HSE06 on r²SCAN+rVV10 geometries run on the 180° domain wall on (21-30) in wurtzite CuI, an IDB* with a kink every 2½ cells, whose step moves those kinks, at +3% biaxial strain across the polar axis (remark: not checked against measurements) finished: domain wall energy density = 79.1 mJ/m², barrier to domain-wall propagation by one step, whole wall moving together = 14.9 mJ/m²
HSE06 on r²SCAN+rVV10 geometries run on (10-10) 180° domain wall in R3c LiTaO3, X wall, -3% biaxial strain perpendicular to the polar axis (remark: not checked against measurements; the cell's two walls differ) finished: domain wall energy density = 101.7 mJ/m², barrier to domain-wall propagation by one step, whole wall moving together = 19.3 mJ/m²
LDA on r²SCAN+rVV10 geometries run on 180° domain wall parallel to (21-30) in GaN (wurtzite, P6_3mc), array of kinks spaced 2.5 cells apart on an IDB*, wall moves as the kinks move (remark: not checked against measurements) finished: domain wall energy density = 397 mJ/m², barrier to domain-wall propagation by one step, whole wall moving together = 213.6 mJ/m²
r²SCAN+rVV10 run on 180° domain wall parallel to (31-40) in SiC (wurtzite, P6_3mc), array of kinks spaced 3.5 cells apart on an IDB*, wall moves as the kinks move (remark: not checked against measurements) finished: domain wall energy density = 530.5 mJ/m², barrier to domain-wall propagation by one step, whole wall moving together = 281.3 mJ/m², electric field at which the barrier to whole-wall motion vanishes at 0 K = 37 MV/cm, ΔP across the domain wall = 382.8 μC/cm²
HSE06 on r²SCAN+rVV10 geometries run on (010)-oriented 180° domain boundary in polar orthorhombic HfO2, space group Pca2_1, Pbca-type wall configuration (polar layers in register, tetragonal pattern reversed) at a biaxial strain of +1% across the polar axis (remark: not checked against measurements) finished: domain wall energy density = 6 mJ/m², coherent wall-motion barrier per step with O passing through the cation plane = 282.3 mJ/m²
PBEsol run on 180° domain wall parallel to (31-40) in AlP (wurtzite, P6_3mc), IDB*, kink density 1 per 3.5 cells, wall displacement via kink migration, ε_xx = ε_yy = +3% with z along the polar axis (remark: not checked against measurements) finished: domain wall energy density = 174.4 mJ/m², barrier to domain-wall propagation by one step, whole wall moving together = 93.9 mJ/m², ΔP across the domain wall = 172.6 μC/cm²
r²SCAN run on the 180° domain wall on (10-10) in wurtzite ZnSe, the zigzag inversion boundary IDB*, at +3% biaxial strain across the polar axis (remark: not checked against measurements) finished: domain wall energy density = 102.2 mJ/m², barrier to domain-wall propagation by one step, whole wall moving together = 196.8 mJ/m², ΔP across the domain wall = 108.8 μC/cm²
LDA on r²SCAN+rVV10 geometries run on the 180° domain wall on (10-10) in wurtzite GaP, the zigzag inversion boundary IDB*, at +3% biaxial strain across the polar axis (remark: not checked against measurements) finished: domain wall energy density = 201.1 mJ/m², barrier to domain-wall propagation by one step, whole wall moving together = 451.0 mJ/m²
PBEsol run on (010)-oriented 180° domain boundary in polar orthorhombic ZrO2, space group Pca2_1, tetragonal distortion pattern preserved, polar layers offset by half a unit cell, strain perpendicular to the polar axis of 0% along a and +3% along b (remark: not checked against measurements) finished: domain wall energy density = 221 mJ/m², areal energy barrier for the whole domain wall to move by one step, oxygen not leaving its cation tetrahedron = 54.9 mJ/m², cross-wall polarization change (O staying in its cation tetrahedron) = 99.2 μC/cm²
r²SCAN+rVV10 run on 180° domain wall parallel to (11-20) in Al0.625Sc0.375N (wurtzite, P6_3mc), armchair polarity-inversion boundary, single sample of random alloy occupancy over 240 sites (remark: not checked against measurements) finished: domain wall energy density = 198 mJ/m², mean areal energy barrier for flat-wall motion over one step = 149 mJ/m²
r²SCAN run on 180° domain wall parallel to (31-40) in InN (wurtzite, P6_3mc), IDB*, kink density 1 per 3.5 cells, wall displacement via kink migration, ε_xx = ε_yy = -4% with z along the polar axis (remark: not checked against measurements; one structure has almost no gap) finished: domain wall energy density = 285.5 mJ/m², barrier to domain-wall propagation by one step, whole wall moving together = 155.4 mJ/m²
PBEsol on r²SCAN+rVV10 geometries run on the 180° domain wall on (10-10) in wurtzite Ga0.667In0.333N, the zigzag inversion boundary IDB*, one random arrangement of 216 sites (remark: not checked against measurements) finished: domain wall energy density = 265 mJ/m², mean areal energy barrier for flat-wall motion over one step = 518 mJ/m²
HSE06 on r²SCAN+rVV10 geometries run on the 180° domain wall on (11-20) in wurtzite LiI, the armchair inversion boundary (remark: not checked against measurements) finished: domain wall energy density = 24.7 mJ/m², barrier to domain-wall propagation by one step, whole wall moving together = 27.7 mJ/m²
PBEsol on r²SCAN+rVV10 geometries run on 180° domain wall parallel to (10-10) in Al0.574Sc0.213Y0.213N (wurtzite, P6_3mc), zigzag IDB*, single disorder realization, 216 sites (remark: not checked against measurements) finished: domain wall energy density = 162 mJ/m², mean areal energy barrier for flat-wall motion over one step = 212 mJ/m²
PBEsol on r²SCAN+rVV10 geometries run on the 180° domain wall on (11-20) in wurtzite Ga0.567Sc0.433N, the armchair inversion boundary, one random arrangement of 240 sites (remark: not checked against measurements) finished: domain wall energy density = 196 mJ/m², mean areal energy barrier for flat-wall motion over one step = 130 mJ/m²
LDA on r²SCAN+rVV10 geometries run on 180° domain wall parallel to (10-10) in Al0.667Ga0.333N (wurtzite, P6_3mc), zigzag IDB*, single disorder realization, 216 sites (remark: not checked against measurements) finished: domain wall energy density = 296 mJ/m², mean areal energy barrier for flat-wall motion over one step = 567 mJ/m²
LDA on r²SCAN+rVV10 geometries run on 180° domain wall parallel to (10-10) in Al0.833Sc0.083Ga0.083N (wurtzite, P6_3mc), zigzag IDB*, single disorder realization, 216 sites (remark: not checked against measurements) finished: domain wall energy density = 242 mJ/m², mean areal energy barrier for flat-wall motion over one step = 502 mJ/m²
r²SCAN run on 180° domain wall parallel to (21-30) in BeO (wurtzite, P6_3mc), array of kinks spaced 2.5 cells apart on an IDB*, wall moves as the kinks move (remark: not checked against measurements) finished: domain wall energy density = 241.8 mJ/m², barrier to domain-wall propagation by one step, whole wall moving together = 193.3 mJ/m², ΔP across the domain wall = 247.8 μC/cm²
LDA on r²SCAN+rVV10 geometries run on the 180° domain wall on (10-10) in wurtzite Al0.741Mg0.130Hf0.130N, the zigzag inversion boundary IDB*, one random arrangement of 216 sites (remark: not checked against measurements) finished: domain wall energy density = 176 mJ/m², mean areal energy barrier for flat-wall motion over one step = 330 mJ/m²
LDA on r²SCAN+rVV10 geometries run on 180° domain wall parallel to (10-10) in ZnS (wurtzite, P6_3mc), zigzag inversion domain boundary IDB* (remark: not checked against measurements) finished: domain wall energy density = 178.7 mJ/m², barrier to domain-wall propagation by one step, whole wall moving together = 277.2 mJ/m²
LDA on r²SCAN+rVV10 geometries run on (010)-oriented 180° domain boundary in polar orthorhombic Hf0.964Y0.018Nb0.018O2, space group Pca2_1, tetragonal distortion pattern reversed across the wall, polar layers aligned, Pbca-like at the wall, single random configuration of 168 sites (remark: not checked against measurements) finished: domain wall energy density = -34 mJ/m²
r²SCAN run on 180° domain wall parallel to (31-40) in AlN (wurtzite, P6_3mc), IDB*, kink density 1 per 3.5 cells, wall displacement via kink migration, ε_xx = ε_yy = -2% with z along the polar axis (remark: not checked against measurements) finished: domain wall energy density = 298.2 mJ/m², barrier to domain-wall propagation by one step, whole wall moving together = 181.0 mJ/m², ΔP across the domain wall = 288.5 μC/cm²
r²SCAN+rVV10 run on 180° domain wall parallel to (10-10) in BN (wurtzite, P6_3mc), zigzag IDB*, +2% biaxial strain in the c-plane (remark: not checked against measurements) finished: domain wall energy density = 765.3 mJ/m², barrier to domain-wall propagation by one step, whole wall moving together = 1582.1 mJ/m², electric field at which the barrier to whole-wall motion vanishes at 0 K = 67 MV/cm, ΔP across the domain wall = 414.2 μC/cm²
PBEsol on r²SCAN+rVV10 geometries run on 180° domain wall parallel to (11-20) in Al0.667Sc0.333N (wurtzite, P6_3mc), armchair polarity-inversion boundary, single sample of random alloy occupancy over 240 sites (remark: not checked against measurements) finished: domain wall energy density = 205 mJ/m², mean areal energy barrier for flat-wall motion over one step = 141 mJ/m²